First-principles data

## Ta2Ti intermetallic [P6_3/mmc]
vdW-DF2 results
density of states within about 0.4 eV of the Fermi level: 1.211 states/eV per atom